{"formula": "Te(tBu)2 adsorbed on bare Cu(111)", "case": "coverage 0.67 per nm², intact", "xc": "r2SCAN+rVV10", "adsorption-induced deformation energy of the surface [eV]": 0.07, "adsorbate contribution to the deformation energy [eV]": 0.13, "adsorbate-slab interaction energy, excluding deformation energies [eV]": -1.86, "adsorption energy contribution from nonlocal vdW correlation [eV]": -0.74}
{"formula": "HfCl4/a-SiO2 with 4.1 surface OH groups per nm²", "case": "coverage 0.69 per nm², intact", "xc": "r2SCAN+rVV10", "remark": "distant slab atoms move, so it may depend on the cell's size; one small patch, and a learned potential made the glass; the surface is metastable, as it has a lower form", "adsorption-induced deformation energy of the surface [eV]": 0.52, "adsorbate contribution to the deformation energy [eV]": 1.05, "adsorbate-slab interaction energy, excluding deformation energies [eV]": -2.90, "adsorption energy contribution from nonlocal vdW correlation [eV]": -0.45, "ΔZPE_ads [eV]": 0.02, "maximum adsorbate vibrational wavenumber (harmonic approximation) [1/cm]": 378}
{"formula": "CoCp2 adsorbed on Si0.5Ge0.5(100)-(2×1), with one Cl on each dimer atom", "case": "coverage 0.82 per nm², intact", "xc": "r2SCAN+rVV10", "remark": "the gap nearly closes, so it's sensitive to the cell and method; one random arrangement of the alloy", "adsorption-induced deformation energy of the surface [eV]": 0.06, "adsorbate contribution to the deformation energy [eV]": 0.07, "adsorbate-slab interaction energy, excluding deformation energies [eV]": -1.11, "adsorption energy contribution from nonlocal vdW correlation [eV]": -0.39}
{"formula": "HBr adsorbed on fluorinated anatase TiO2(101), with 5.2 terminal F and 5.2 bridging F per nm²", "case": "coverage 0.86 per nm², intact", "xc": "r2SCAN+rVV10", "adsorption-induced deformation energy of the surface [eV]": 0.01, "adsorbate contribution to the deformation energy [eV]": 0.00, "adsorbate-slab interaction energy, excluding deformation energies [eV]": -0.22, "adsorption energy contribution from nonlocal vdW correlation [eV]": -0.12, "ΔZPE_ads [eV]": 0.02, "maximum adsorbate vibrational wavenumber (harmonic approximation) [1/cm]": 2605}
{"formula": "ZrCp(NMe2)3 adsorbed on Si(111), with one H on each top Si atom", "case": "coverage 0.87 per nm², intact", "xc": "r2SCAN+rVV10", "adsorption-induced deformation energy of the surface [eV]": 0.02, "adsorbate contribution to the deformation energy [eV]": 0.07, "adsorbate-slab interaction energy, excluding deformation energies [eV]": -0.64, "adsorption energy contribution from nonlocal vdW correlation [eV]": -0.54}
{"formula": "AlMe3 adsorbed on fluorinated α-Al2O3(0001), with 5.1 terminal F and 5.1 bridging F per nm²", "case": "coverage 0.73 per nm², intact", "xc": "r2SCAN+rVV10", "remark": "partly dissociated, with a bond stretched by over 18%; at best metastable, as a reacted form is lower in r2SCAN+rVV10", "adsorption-induced deformation energy of the surface [eV]": 2.04, "adsorbate contribution to the deformation energy [eV]": 2.25, "adsorbate-slab interaction energy, excluding deformation energies [eV]": -6.00, "adsorption energy contribution from nonlocal vdW correlation [eV]": -0.34}
{"formula": "C2H4/r-SnO2(110) (clean)", "case": "coverage 0.78 per nm², intact", "xc": "r2SCAN+rVV10", "adsorption-induced deformation energy of the surface [eV]": 1.29, "adsorbate contribution to the deformation energy [eV]": 2.61, "adsorbate-slab interaction energy, excluding deformation energies [eV]": -5.59, "adsorption energy contribution from nonlocal vdW correlation [eV]": -0.27, "ΔZPE_ads [eV]": 0.14, "maximum adsorbate vibrational wavenumber (harmonic approximation) [1/cm]": 3112}
{"formula": "BuSH adsorbed on bare NiAl(110)", "case": "coverage 1.08 per nm², intact", "xc": "r2SCAN+rVV10", "adsorption-induced deformation energy of the surface [eV]": 0.25, "adsorbate contribution to the deformation energy [eV]": 0.05, "adsorbate-slab interaction energy, excluding deformation energies [eV]": -1.26, "adsorption energy contribution from nonlocal vdW correlation [eV]": -0.42}
{"formula": "SiCl4 on fluorinated monoclinic ZrO2(001) with F_br at 7.5 nm⁻²", "case": "coverage 0.93 per nm², intact", "xc": "r2SCAN+rVV10", "remark": "at best metastable, as a reacted form is lower in r2SCAN+rVV10", "adsorption-induced deformation energy of the surface [eV]": 0.04, "adsorbate contribution to the deformation energy [eV]": 0.02, "adsorbate-slab interaction energy, excluding deformation energies [eV]": -0.61, "adsorption energy contribution from nonlocal vdW correlation [eV]": -0.35, "ΔZPE_ads [eV]": 0.01, "maximum adsorbate vibrational wavenumber (harmonic approximation) [1/cm]": 623}
{"formula": "atomic Cl adsorbed on amorphous Si3N4 with 4.3 F and 4.3 NH per nm²", "case": "coverage 0.86 per nm²", "xc": "r2SCAN+rVV10", "remark": "one small patch, and a learned potential made the glass; the surface is metastable, as it has a lower form; a bond of the surface opens", "adsorption-induced deformation energy of the surface [eV]": 3.25, "adsorbate-slab interaction energy, excluding deformation energies [eV]": -5.50, "adsorption energy contribution from nonlocal vdW correlation [eV]": -0.07, "ΔZPE_ads [eV]": 0.04, "maximum adsorbate vibrational wavenumber (harmonic approximation) [1/cm]": 611}
{"formula": "SiCl2 adsorbed at the fluorinated (-111) face of monoclinic HfO2, 18.3 F per square nanometre", "case": "coverage 0.76 per nm², intact", "xc": "r2SCAN+rVV10", "remark": "the surface is metastable, as it has a lower form", "adsorption-induced deformation energy of the surface [eV]": 0.21, "adsorbate contribution to the deformation energy [eV]": 0.07, "adsorbate-slab interaction energy, excluding deformation energies [eV]": -0.82, "adsorption energy contribution from nonlocal vdW correlation [eV]": -0.29, "ΔZPE_ads [eV]": 0.03, "maximum adsorbate vibrational wavenumber (harmonic approximation) [1/cm]": 490}
{"formula": "SiMe3Cl adsorbed on bare amorphous InGaZnO4", "case": "coverage 0.86 per nm², intact", "xc": "r2SCAN+rVV10", "remark": "one small patch, and a learned potential made the glass; at best metastable, as a reacted form is lower in r2SCAN+rVV10", "adsorption-induced deformation energy of the surface [eV]": 0.13, "adsorbate contribution to the deformation energy [eV]": 0.13, "adsorbate-slab interaction energy, excluding deformation energies [eV]": -1.45, "adsorption energy contribution from nonlocal vdW correlation [eV]": -0.37}
{"formula": "HF adsorbed on hydroxylated MgO(111), with 13.1 bridging OH per nm²", "case": "coverage 1.09 per nm², intact", "xc": "r2SCAN+rVV10", "remark": "at best metastable, as a reacted form is lower in r2SCAN+rVV10", "adsorption-induced deformation energy of the surface [eV]": 0.31, "adsorbate contribution to the deformation energy [eV]": 0.26, "adsorbate-slab interaction energy, excluding deformation energies [eV]": -1.45, "adsorption energy contribution from nonlocal vdW correlation [eV]": -0.07, "ΔZPE_ads [eV]": 0.06, "maximum adsorbate vibrational wavenumber (harmonic approximation) [1/cm]": 2197}
{"formula": "tricarbonyl(2,3-dimethylbutadiene)ruthenium adsorbed on bare θ-TaN(0001), ending in Ta", "case": "coverage 1.12 per nm², intact", "xc": "r2SCAN+rVV10", "remark": "the surface is metastable, as it has a lower form", "adsorption-induced deformation energy of the surface [eV]": 0.49, "adsorbate contribution to the deformation energy [eV]": 8.20, "adsorbate-slab interaction energy, excluding deformation energies [eV]": -16.97, "adsorption energy contribution from nonlocal vdW correlation [eV]": -1.17}
{"formula": "GeH4 adsorbed on bare bixbyite In2O3(111)", "case": "coverage 0.56 per nm², intact", "xc": "r2SCAN+rVV10", "remark": "at best metastable, as a reacted form is lower in r2SCAN+rVV10", "adsorption-induced deformation energy of the surface [eV]": 0.01, "adsorbate contribution to the deformation energy [eV]": 0.00, "adsorbate-slab interaction energy, excluding deformation energies [eV]": -0.48, "adsorption energy contribution from nonlocal vdW correlation [eV]": -0.21, "ΔZPE_ads [eV]": 0.03, "maximum adsorbate vibrational wavenumber (harmonic approximation) [1/cm]": 2193}
{"formula": "SiH4/NH-terminated TiN(111), NH filling the next N layer", "case": "coverage 1.08 per nm², intact", "xc": "r2SCAN+rVV10", "remark": "an idealized termination", "adsorption-induced deformation energy of the surface [eV]": 0.00, "adsorbate contribution to the deformation energy [eV]": 0.00, "adsorbate-slab interaction energy, excluding deformation energies [eV]": -0.21, "adsorption energy contribution from nonlocal vdW correlation [eV]": -0.15, "ΔZPE_ads [eV]": 0.03, "maximum adsorbate vibrational wavenumber (harmonic approximation) [1/cm]": 2232}
{"formula": "TiCl4 on 1 ML Cl-capped Ge(111) (one Cl atop each top Ge)", "case": "coverage 0.80 per nm², intact", "xc": "r2SCAN+rVV10", "adsorption-induced deformation energy of the surface [eV]": 0.00, "adsorbate contribution to the deformation energy [eV]": 0.00, "adsorbate-slab interaction energy, excluding deformation energies [eV]": -0.32, "adsorption energy contribution from nonlocal vdW correlation [eV]": -0.23, "ΔZPE_ads [eV]": 0.01, "maximum adsorbate vibrational wavenumber (harmonic approximation) [1/cm]": 505}
{"formula": "AlMe2Cl adsorbed on bare CoSi2(111), ending in a Si-Co-Si trilayer", "case": "coverage 0.91 per nm², intact", "xc": "r2SCAN+rVV10", "remark": "at best metastable, as a reacted form is lower in r2SCAN+rVV10", "adsorption-induced deformation energy of the surface [eV]": 0.08, "adsorbate contribution to the deformation energy [eV]": 1.49, "adsorbate-slab interaction energy, excluding deformation energies [eV]": -2.95, "adsorption energy contribution from nonlocal vdW correlation [eV]": -0.42}
{"formula": "atomic F adsorbed on bare α-MoO3(010)", "case": "coverage 0.77 per nm²", "xc": "r2SCAN+rVV10", "adsorption-induced deformation energy of the surface [eV]": 1.47, "adsorbate-slab interaction energy, excluding deformation energies [eV]": -2.35, "adsorption energy contribution from nonlocal vdW correlation [eV]": -0.12, "ΔZPE_ads [eV]": 0.06, "maximum adsorbate vibrational wavenumber (harmonic approximation) [1/cm]": 499}
{"formula": "HBr on unpassivated In0.5Ga0.5As(110)", "case": "coverage 0.69 per nm², intact", "xc": "r2SCAN+rVV10", "remark": "the alloy is an ordered stand-in; at best metastable, as a reacted form is lower in r2SCAN+rVV10", "adsorption-induced deformation energy of the surface [eV]": 0.01, "adsorbate contribution to the deformation energy [eV]": 0.00, "adsorbate-slab interaction energy, excluding deformation energies [eV]": -0.44, "adsorption energy contribution from nonlocal vdW correlation [eV]": -0.15, "ΔZPE_ads [eV]": 0.03, "maximum adsorbate vibrational wavenumber (harmonic approximation) [1/cm]": 2543}
{"formula": "hydroxylated wurtzite ZnO(0001) (5.6 bridging OH per nm²) with adsorbed NH2", "case": "coverage 0.92 per nm², intact", "xc": "r2SCAN+rVV10", "remark": "the gap nearly closes, so it's sensitive to the cell and method; the slab has an unscreened polarization field", "adsorption-induced deformation energy of the surface [eV]": 0.94, "adsorbate contribution to the deformation energy [eV]": 0.01, "adsorbate-slab interaction energy, excluding deformation energies [eV]": -1.88, "adsorption energy contribution from nonlocal vdW correlation [eV]": -0.14, "ΔZPE_ads [eV]": 0.17, "maximum adsorbate vibrational wavenumber (harmonic approximation) [1/cm]": 3509}
{"formula": "H2S on unpassivated GaSb(110)", "case": "coverage 0.63 per nm², intact", "xc": "r2SCAN+rVV10", "adsorption-induced deformation energy of the surface [eV]": 0.11, "adsorbate contribution to the deformation energy [eV]": 0.02, "adsorbate-slab interaction energy, excluding deformation energies [eV]": -0.91, "adsorption energy contribution from nonlocal vdW correlation [eV]": -0.16, "ΔZPE_ads [eV]": 0.06, "maximum adsorbate vibrational wavenumber (harmonic approximation) [1/cm]": 2411}
{"formula": "SiH3Cl on Ru(0001) precovered with 0.25 ML O in hcp sites, (2×2) cell", "case": "coverage 0.99 per nm², intact", "xc": "r2SCAN+rVV10", "remark": "at best metastable, as a reacted form is lower in r2SCAN+rVV10", "adsorption-induced deformation energy of the surface [eV]": 0.03, "adsorbate contribution to the deformation energy [eV]": 0.04, "adsorbate-slab interaction energy, excluding deformation energies [eV]": -0.89, "adsorption energy contribution from nonlocal vdW correlation [eV]": -0.35, "ΔZPE_ads [eV]": 0.02, "maximum adsorbate vibrational wavenumber (harmonic approximation) [1/cm]": 2289}
{"formula": "N2H4 adsorption complex on clean Pt(111)", "case": "coverage 0.94 per nm², intact", "xc": "r2SCAN+rVV10", "adsorption-induced deformation energy of the surface [eV]": 0.05, "adsorbate contribution to the deformation energy [eV]": 0.17, "adsorbate-slab interaction energy, excluding deformation energies [eV]": -1.93, "adsorption energy contribution from nonlocal vdW correlation [eV]": -0.29, "ΔZPE_ads [eV]": 0.09, "maximum adsorbate vibrational wavenumber (harmonic approximation) [1/cm]": 3491}